Formula	Theory	Remark	Result
a single Rh adatom on Ag(100)	transition-state theory on PBEsol with r²SCAN+rVV10's prefactor	the same calculation in r2SCAN+rVV10 missed its lab check on barriers	jump rate per path along the easiest diffusion direction at 25 °C 6.2e-07 s⁻¹; jump rate per path along the easiest diffusion direction at 100 °C 0.0036 s⁻¹; jump rate per path along the easiest diffusion direction at 250 °C 69 s⁻¹; jump rate per path along the easiest diffusion direction at 400 °C 16000 s⁻¹
single Cl atom adsorbed on Mo(211)	transition-state theory on RPBE with r²SCAN+rVV10's prefactor	the same calculation in r2SCAN+rVV10 missed its lab check on barriers	jump rate per path along the easiest diffusion direction at 25 °C 1.8e+06 s⁻¹; jump rate per path along the easiest diffusion direction at 100 °C 3.6e+07 s⁻¹; jump rate per path along the easiest diffusion direction at 250 °C 1.1e+09 s⁻¹; jump rate per path along the easiest diffusion direction at 400 °C 7e+09 s⁻¹
single bismuth adatom on the silicon (100)-(2×1) surface with one hydrogen atom bonded to every dimer atom	transition-state theory on r²SCAN+rVV10	this method missed its lab check on barriers; it may desorb before it hops; the search for paths was incomplete; a lower route may have been missed; the prefactor is assumed, and may be tenfold off	jump rate per path along the easiest diffusion direction at 25 °C 4.4e-19 s⁻¹; jump rate per path along the easiest diffusion direction at 100 °C 1e-12 s⁻¹; jump rate per path along the easiest diffusion direction at 250 °C 1.9e-05 s⁻¹; jump rate per path along the easiest diffusion direction at 400 °C 0.22 s⁻¹
single Pb atom adsorbed on Ru(10-10)	transition-state theory on r²SCAN+rVV10 with PBEsol's prefactor	this method missed its lab check on barriers; the slab's magnetism may be an artefact	jump rate per path along the easiest diffusion direction at 25 °C 1.7e+08 s⁻¹; jump rate per path along the easiest diffusion direction at 100 °C 1.1e+09 s⁻¹; jump rate per path along the easiest diffusion direction at 250 °C 9.1e+09 s⁻¹; jump rate per path along the easiest diffusion direction at 400 °C 2.9e+10 s⁻¹
single Fe atom adsorbed on Zn(0001)	transition-state theory on PBEsol with r²SCAN+rVV10's prefactor	the same calculation in r2SCAN+rVV10 missed its lab check on barriers	jump rate per path along the easiest diffusion direction at 25 °C 6.6e+09 s⁻¹; jump rate per path along the easiest diffusion direction at 100 °C 2.2e+10 s⁻¹; jump rate per path along the easiest diffusion direction at 250 °C 8.9e+10 s⁻¹
individual iron adatom on the surface of monolayer 1T-HfS2	transition-state theory on rev-vdW-DF2 with r²SCAN+rVV10's prefactor	the same calculation in r2SCAN+rVV10 missed its lab check on barriers	jump rate per path along the easiest diffusion direction at 25 °C 5.2e-09 s⁻¹; jump rate per path along the easiest diffusion direction at 100 °C 8.9e-05 s⁻¹; jump rate per path along the easiest diffusion direction at 250 °C 5.9 s⁻¹; jump rate per path along the easiest diffusion direction at 400 °C 2800 s⁻¹
Pt/Rh(111) (single adatom, 1.5% biaxial tensile strain)	transition-state theory on RPBE with PBEsol's prefactor	not checked against measurements; only a scale, as the barrier is under 3 kT	jump rate per path along the easiest diffusion direction at 400 °C 8.4e+10 s⁻¹
a single Co adatom on Ti(0001) under 1.5% of biaxial compression	transition-state theory on RPBE with PBEsol's prefactor	not checked against measurements; functionals disagree on its spin	jump rate per path along the easiest diffusion direction at 25 °C 5e+08 s⁻¹; jump rate per path along the easiest diffusion direction at 100 °C 2.8e+09 s⁻¹; jump rate per path along the easiest diffusion direction at 250 °C 2e+10 s⁻¹; jump rate per path along the easiest diffusion direction at 400 °C 6.1e+10 s⁻¹
single Na atom adsorbed on TiN(111) with a complete O overlayer at the bulk-continuation N sites	transition-state theory on r²SCAN+rVV10	this method missed its lab check on barriers; an idealized termination; only a scale, as the barrier is under 3 kT	jump rate per path along the easiest diffusion direction at 400 °C 2.7e+11 s⁻¹
single Si atom adsorbed on Cu(110)	transition-state theory on r²SCAN+rVV10	this method missed its lab check on barriers	jump rate per path along the easiest diffusion direction at 25 °C 1e+07 s⁻¹; jump rate per path along the easiest diffusion direction at 100 °C 1.4e+08 s⁻¹; jump rate per path along the easiest diffusion direction at 250 °C 2.7e+09 s⁻¹; jump rate per path along the easiest diffusion direction at 400 °C 1.4e+10 s⁻¹
a single In adatom on monolayer 1T-ZrS2	transition-state theory on rev-vdW-DF2 with r²SCAN+rVV10's prefactor	the same calculation in r2SCAN+rVV10 missed its lab check on barriers; only a scale, as the barrier is under 3 kT	jump rate per path along the easiest diffusion direction at 250 °C 1.2e+11 s⁻¹; jump rate per path along the easiest diffusion direction at 400 °C 2e+11 s⁻¹
Al/Au(111) (single adatom, 3% biaxial tensile strain)	transition-state theory on r²SCAN+rVV10	not checked against measurements; the adatom is metastable, as it's lower once it enters or rearranges the surface; only a scale, as the barrier is under 3 kT	jump rate per path along the easiest diffusion direction at 400 °C 5.2e+11 s⁻¹
lone sodium adatom on the graphene surface	transition-state theory on r²SCAN+rVV10	this method missed its lab check on barriers; only a scale, as the barrier is under 3 kT	jump rate per path along the easiest diffusion direction at 250 °C 7e+11 s⁻¹; jump rate per path along the easiest diffusion direction at 400 °C 1.2e+12 s⁻¹
single Ag adatom on clean RuO2(110)	transition-state theory on RPBE with rev-vdW-DF2's prefactor	the same calculation in r2SCAN+rVV10 missed its lab check on barriers; the search for paths was incomplete; the slab's magnetism may be an artefact; only a scale, as the barrier is under 3 kT	jump rate per path along the easiest diffusion direction at 100 °C 2.2e+11 s⁻¹; jump rate per path along the easiest diffusion direction at 250 °C 4.5e+11 s⁻¹; jump rate per path along the easiest diffusion direction at 400 °C 6.6e+11 s⁻¹
a single O adatom on monolayer MoTe2	transition-state theory on HSE06//r²SCAN+rVV10 with r²SCAN+rVV10's prefactor	the same calculation in r2SCAN+rVV10 missed its lab check on barriers	jump rate per path along the easiest diffusion direction at 25 °C 9.7e-06 s⁻¹; jump rate per path along the easiest diffusion direction at 100 °C 0.032 s⁻¹; jump rate per path along the easiest diffusion direction at 250 °C 340 s⁻¹; jump rate per path along the easiest diffusion direction at 400 °C 59000 s⁻¹
single P adatom on clean TaC(100)	transition-state theory on RPBE with r²SCAN+rVV10's prefactor	the same calculation in r2SCAN+rVV10 missed its lab check on barriers	jump rate per path along the easiest diffusion direction at 25 °C 0.0049 s⁻¹; jump rate per path along the easiest diffusion direction at 100 °C 3.7 s⁻¹; jump rate per path along the easiest diffusion direction at 250 °C 6900 s⁻¹; jump rate per path along the easiest diffusion direction at 400 °C 450000 s⁻¹
single Au atom adsorbed on Zr(0001)	transition-state theory on r²SCAN+rVV10 with PBEsol's prefactor	this method missed its lab check on barriers; the slab's magnetism may be an artefact; only a scale, as the barrier is under 3 kT	jump rate per path along the easiest diffusion direction at 400 °C 1.1e+11 s⁻¹
single Mg adatom on clean TiC(100)	transition-state theory on rev-vdW-DF2 with r²SCAN+rVV10's prefactor	the same calculation in r2SCAN+rVV10 missed its lab check on barriers	jump rate per path along the easiest diffusion direction at 25 °C 3.3e+08 s⁻¹; jump rate per path along the easiest diffusion direction at 100 °C 1.8e+09 s⁻¹; jump rate per path along the easiest diffusion direction at 250 °C 1.3e+10 s⁻¹; jump rate per path along the easiest diffusion direction at 400 °C 3.9e+10 s⁻¹
single V atom adsorbed on Fe(100)	transition-state theory on RPBE	the same calculation in r2SCAN+rVV10 missed its lab check on barriers; a lower route may have been missed; functionals disagree on its spin	jump rate per path along the easiest diffusion direction at 25 °C 1e+06 s⁻¹; jump rate per path along the easiest diffusion direction at 100 °C 2e+07 s⁻¹; jump rate per path along the easiest diffusion direction at 250 °C 5.9e+08 s⁻¹; jump rate per path along the easiest diffusion direction at 400 °C 3.9e+09 s⁻¹
isolated V adatom on siloxane-terminated α-quartz SiO2(0001)	transition-state theory on PBEsol	the same calculation in r2SCAN+rVV10 missed its lab check on barriers; the search for paths was incomplete; a saddle lies slightly off the traced path; the prefactor is assumed, and may be tenfold off	jump rate per path along the easiest diffusion direction at 25 °C 3.4e+08 s⁻¹; jump rate per path along the easiest diffusion direction at 100 °C 3.1e+09 s⁻¹; jump rate per path along the easiest diffusion direction at 250 °C 4.1e+10 s⁻¹; jump rate per path along the easiest diffusion direction at 400 °C 1.8e+11 s⁻¹
single Na atom adsorbed on Al(100)	transition-state theory on r²SCAN+rVV10	this method missed its lab check on barriers	jump rate per path along the easiest diffusion direction at 25 °C 1.1e+10 s⁻¹; jump rate per path along the easiest diffusion direction at 100 °C 3.2e+10 s⁻¹; jump rate per path along the easiest diffusion direction at 250 °C 1.1e+11 s⁻¹
single H adatom on clean MgO(100)	transition-state theory on HSE06//r²SCAN+rVV10 with r²SCAN+rVV10's prefactor	the same calculation in r2SCAN+rVV10 missed its lab check on barriers	jump rate per path along the easiest diffusion direction at 25 °C 4.5e+09 s⁻¹; jump rate per path along the easiest diffusion direction at 100 °C 3.3e+10 s⁻¹; jump rate per path along the easiest diffusion direction at 250 °C 3.6e+11 s⁻¹; jump rate per path along the easiest diffusion direction at 400 °C 1.5e+12 s⁻¹
single Ni atom adsorbed on Nb(110)	transition-state theory on RPBE with r²SCAN+rVV10's prefactor	the same calculation in r2SCAN+rVV10 missed its lab check on barriers	jump rate per path along the easiest diffusion direction at 25 °C 620000 s⁻¹; jump rate per path along the easiest diffusion direction at 100 °C 1.2e+07 s⁻¹; jump rate per path along the easiest diffusion direction at 250 °C 3.6e+08 s⁻¹; jump rate per path along the easiest diffusion direction at 400 °C 2.4e+09 s⁻¹